Simulation summary

cubic CaRhH₃ [Pm3̄m, #221], spin-orbit: if heavy; r²SCAN; ρ(300 K) for 8 nm × 8 nm wire (r2SCAN, SOC-corrected where applicable) 4.6 micro-ohm cm